Calculated properties

Q: What does ωB97M-V/SMD//B3LYP-D4 with 12 explicit outer waters give for the binding of H2PO4⁻ to [Co(H2PO4)2(H2O)4] in water to give [Co(H2PO4)3(H2O)3]⁻ and H2O (ligand, in any protonation state: phosphate) (remark: this method missed its lab check; the method's mean absolute error on like measurements is 2.5 log units)?
A: The log10 of the binding constant at 25 °C is -1.2 and the standard Gibbs energy of reaction at 25 °C is 6.7 kJ/mol.

Task: estimate the ωB97M-V/SMD//B3LYP-D4 with no outer waters result for the aqueous complexation reaction [Ce(H2PO4)(H2O)8]³⁺ + H2PO4⁻ = [Ce(H2PO4)2(H2O)7]²⁺ + H2O (ligand, in any protonation state: phosphate) (remark: this method missed its lab check; the method's mean absolute error on like measurements is 9.3 log units).
Answer: log10 of the binding constant at 25 °C 12.7 and standard Gibbs energy of reaction at 25 °C -72.4 kJ/mol

Q: What does r2SCAN-D4/SMD//B3LYP-D4 with no outer waters give for the reaction [Au(H2O)2]⁺ + Br⁻ ⇌ [AuBr(H2O)] + H2O in aqueous solution (remark: the same calculation in ωB97M-V/SMD missed its lab check; the method's mean absolute error on like measurements is 10.1 log units)?
A: The log10 of the binding constant at 25 °C is 19.6.

Task: estimate the ωB97M-V/SMD//B3LYP-D4 with 12 explicit outer waters result for the reaction [HfCl3(H2O)4]⁺ + Cl⁻ ⇌ [HfCl4(H2O)2] + 2 H2O in aqueous solution (remark: this method missed its lab check; the method's mean absolute error on like measurements is 2.5 log units).
Answer: log10 of the binding constant at 25 °C -3.3 and standard Gibbs energy of reaction at 25 °C 19.1 kJ/mol